{"compound": "aqueous half-reaction [RuF(OH)4(H2O)]⁻ + H⁺ + e⁻ ⇌ [RuF(OH)3(H2O)2]⁻", "method": "ωB97M-V/SMD//B3LYP-D4 with 12 explicit outer waters", "remark": "the method's mean absolute error on like measurements is 0.19 V; a structure keeps a stray imaginary mode", "standard redox potential (vs. SHE) [V]": 0.81}